crystal, symmetry, functional, cell volume per atom [Å³ per atom]
Ge3Te4, R3m, rev-vdW-DF2, 29.6
Ga2SbSe4, P4/nnc, r²SCAN+rVV10, 26.3
SnAlCuS₄, Imma, r²SCAN+rVV10, 18.8
In₂Pd₂Rh₄C, I4/mmm, DFT (r2SCAN), 14.5